monoclinic Ca-Pt-Al compound Ca$_3$Pt$_4$Al$_7$ (space group C2/m) | r²SCAN | abs. cross section per particle volume (small sphere in water, 400–700 nm) 21 μm²/μm³ | abs. cross section per particle volume (small sphere in water, 700–1350 nm) 4.0 μm²/μm³
monoclinic rhodium palladium germanide Rh$_3$PdGe$_4$ (space group Pm) | r²SCAN | abs. cross section per particle volume (small sphere in water, 400–700 nm) 11 μm²/μm³ | abs. cross section per particle volume (small sphere in water, 700–1350 nm) 4.0 μm²/μm³
orthorhombic AgTeSe$_2$ (space group Pmn2$_1$) | r2SCAN+rVV10 | abs. cross section per particle volume (small sphere in water, 400–700 nm) 12 μm²/μm³ | abs. cross section per particle volume (small sphere in water, 700–1350 nm) 12 μm²/μm³
trigonal calcium yttrium palladium phosphide CaYPd$_2$P$_2$ (space group P$\bar{3}$m1) | r²SCAN | abs. cross section per particle volume (small sphere in water, 400–700 nm) 22 μm²/μm³ | abs. cross section per particle volume (small sphere in water, 700–1350 nm) 7.9 μm²/μm³
Fe3NiN (space group Pm-3m) | r²SCAN | abs. cross section per particle volume (small sphere in water, 400–700 nm) 14 μm²/μm³ | abs. cross section per particle volume (small sphere in water, 700–1350 nm) 6.2 μm²/μm³
tetragonal ordered LaAu$_2$In$_{0.5}$Al$_{1.5}$ (space group P$\bar{4}$m2) | r²SCAN | abs. cross section per particle volume (small sphere in water, 400–700 nm) 24 μm²/μm³ | abs. cross section per particle volume (small sphere in water, 700–1350 nm) 6.4 μm²/μm³
Ca2Pd3Sn2 (space group R3m) | r²SCAN | abs. cross section per particle volume (small sphere in water, 400–700 nm) 29 μm²/μm³ | abs. cross section per particle volume (small sphere in water, 700–1350 nm) 8.9 μm²/μm³
Mn3NiIr4 (space group Pmmm) | r²SCAN | abs. cross section per particle volume (small sphere in water, 400–700 nm) 7.3 μm²/μm³ | abs. cross section per particle volume (small sphere in water, 700–1350 nm) 3.5 μm²/μm³
NbRu4Ga3 (space group Pmmm) | r²SCAN | abs. cross section per particle volume (small sphere in water, 400–700 nm) 8.5 μm²/μm³ | abs. cross section per particle volume (small sphere in water, 700–1350 nm) 5.6 μm²/μm³
tetragonal magnesium tantalum nitride MgTaN$_2$ (space group I4$_1$/amd) | r²SCAN | abs. cross section per particle volume (small sphere in water, 400–700 nm) 31 μm²/μm³ | abs. cross section per particle volume (small sphere in water, 700–1350 nm) 3.4 μm²/μm³
HfZr5Ti2 (space group Immm) | r²SCAN | abs. cross section per particle volume (small sphere in water, 400–700 nm) 13 μm²/μm³ | abs. cross section per particle volume (small sphere in water, 700–1350 nm) 4.0 μm²/μm³
CaTi3Bi4 (space group Fmmm) | r²SCAN | abs. cross section per particle volume (small sphere in water, 400–700 nm) 14 μm²/μm³ | abs. cross section per particle volume (small sphere in water, 700–1350 nm) 3.6 μm²/μm³
tetragonal lanthanum scandium palladium antimonide La$_2$ScPd$_4$Sb$_3$ (space group P$\bar{4}$m2) | r²SCAN | abs. cross section per particle volume (small sphere in water, 400–700 nm) 16 μm²/μm³ | abs. cross section per particle volume (small sphere in water, 700–1350 nm) 5.9 μm²/μm³
tetragonal strontium copper aluminum selenide SrCu$_2$AlSe$_4$ (space group I$\bar{4}$2m) | r²SCAN | abs. cross section per particle volume (small sphere in water, 400–700 nm) 5.3 μm²/μm³ | abs. cross section per particle volume (small sphere in water, 700–1350 nm) 5.9 μm²/μm³
tetragonal samarium copper phosphide SmCuP$_2$ (space group I4/mmm) | r²SCAN | abs. cross section per particle volume (small sphere in water, 400–700 nm) 16 μm²/μm³ | abs. cross section per particle volume (small sphere in water, 700–1350 nm) 6.3 μm²/μm³
Zr2Au6Zn (space group C2/m) | r²SCAN | abs. cross section per particle volume (small sphere in water, 400–700 nm) 13 μm²/μm³ | abs. cross section per particle volume (small sphere in water, 700–1350 nm) 5.9 μm²/μm³
orthorhombic Y-Cu-Ga compound Y$_3$Cu$_6$Ga$_5$ (space group Immm) | r²SCAN | abs. cross section per particle volume (small sphere in water, 400–700 nm) 19 μm²/μm³ | abs. cross section per particle volume (small sphere in water, 700–1350 nm) 5.2 μm²/μm³
orthorhombic europium rhodium boride Eu$_2$Rh$_5$B$_4$ (space group Fmmm) | r²SCAN | abs. cross section per particle volume (small sphere in water, 400–700 nm) 18 μm²/μm³ | abs. cross section per particle volume (small sphere in water, 700–1350 nm) 4.5 μm²/μm³
monoclinic Sr-Ag-Zn compound Sr$_2$AgZn$_2$ (space group C2/m) | r²SCAN | abs. cross section per particle volume (small sphere in water, 400–700 nm) 37 μm²/μm³ | abs. cross section per particle volume (small sphere in water, 700–1350 nm) 4.9 μm²/μm³
tetragonal Nb-Au compound Nb$_3$Au$_2$ (space group I4/mmm) | r²SCAN | abs. cross section per particle volume (small sphere in water, 400–700 nm) 14 μm²/μm³ | abs. cross section per particle volume (small sphere in water, 700–1350 nm) 4.2 μm²/μm³
tetragonal scandium zirconium tin carbide ScZr$_2$SnC (space group P4/mmm) | r²SCAN | abs. cross section per particle volume (small sphere in water, 400–700 nm) 12 μm²/μm³ | abs. cross section per particle volume (small sphere in water, 700–1350 nm) 5.2 μm²/μm³
rhombohedral La-Y-Al compound LaY$_4$Al$_2$ (space group R$\bar{3}$m) | r²SCAN | abs. cross section per particle volume (small sphere in water, 400–700 nm) 15 μm²/μm³ | abs. cross section per particle volume (small sphere in water, 700–1350 nm) 4.9 μm²/μm³
tetragonal Ba-Mg-Au compound Ba$_4$Mg$_3$Au (space group P4/mmm) | r²SCAN | abs. cross section per particle volume (small sphere in water, 400–700 nm) 30 μm²/μm³ | abs. cross section per particle volume (small sphere in water, 700–1350 nm) 12 μm²/μm³
hexagonal Zr-Cu-Al compound ZrCu$_3$Al$_2$ (space group P6/mmm) | r²SCAN | abs. cross section per particle volume (small sphere in water, 400–700 nm) 19 μm²/μm³ | abs. cross section per particle volume (small sphere in water, 700–1350 nm) 6.4 μm²/μm³
tetragonal ordered Ta$_2$W$_{0.5}$Mo$_{2.5}$ (space group P4/mmm) | r²SCAN | abs. cross section per particle volume (small sphere in water, 400–700 nm) 12 μm²/μm³ | abs. cross section per particle volume (small sphere in water, 700–1350 nm) 4.2 μm²/μm³
Pd4Pt4Ga (space group I4/mmm) | r²SCAN | abs. cross section per particle volume (small sphere in water, 400–700 nm) 15 μm²/μm³ | abs. cross section per particle volume (small sphere in water, 700–1350 nm) 2.7 μm²/μm³
tetragonal Ti-Ru-Ir compound TiRuIr$_2$ (space group P4/mmm) | r²SCAN | abs. cross section per particle volume (small sphere in water, 400–700 nm) 6.6 μm²/μm³ | abs. cross section per particle volume (small sphere in water, 700–1350 nm) 4.3 μm²/μm³
tetragonal Nb-Bi compound NbBi$_2$ (space group I4/mcm) | r2SCAN+rVV10 | abs. cross section per particle volume (small sphere in water, 400–700 nm) 9.6 μm²/μm³ | abs. cross section per particle volume (small sphere in water, 700–1350 nm) 4.7 μm²/μm³
monoclinic Ag-Au-In compound AgAu$_4$In (space group C2/m) | r²SCAN | abs. cross section per particle volume (small sphere in water, 400–700 nm) 26 μm²/μm³ | abs. cross section per particle volume (small sphere in water, 700–1350 nm) 1.7 μm²/μm³
monoclinic W-Al compound W$_3$Al$_8$ (space group C2/m) | r²SCAN | abs. cross section per particle volume (small sphere in water, 400–700 nm) 5.9 μm²/μm³ | abs. cross section per particle volume (small sphere in water, 700–1350 nm) 2.1 μm²/μm³
monoclinic Cu-Au compound Cu$_2$Au$_3$ (space group C2/m) | r²SCAN | abs. cross section per particle volume (small sphere in water, 400–700 nm) 29 μm²/μm³ | abs. cross section per particle volume (small sphere in water, 700–1350 nm) 1.7 μm²/μm³
TiCu2Au2 (space group C2/m) | r²SCAN | abs. cross section per particle volume (small sphere in water, 400–700 nm) 11 μm²/μm³ | abs. cross section per particle volume (small sphere in water, 700–1350 nm) 3.8 μm²/μm³